First-principles data

- rhombohedral Zr<sub>3</sub>Sc<sub>5</sub>N<sub>8</sub> in R-3m: r²SCAN in-plane strain for the best match to the AlN(0001) substrate without symmetry breaking 3.0 %, minimum matching area on AlN(0001) within 2% lattice mismatch 109 Å², epitaxial strain on AlN(0001) (best simple symmetry-preserving lattice match) 3.0 %, misfit strain for the best simple lattice match to AlN(0001) 3.0 %
- Nb3GaC in Pm-3m: r²SCAN in-plane strain for the best match to the AlN(0001) substrate without symmetry breaking 2.6 %, minimum matching area on AlN(0001) within 2% lattice mismatch 226 Å², epitaxial strain on AlN(0001) (best simple symmetry-preserving lattice match) 2.6 %, misfit strain for the best simple lattice match to AlN(0001) 2.6 %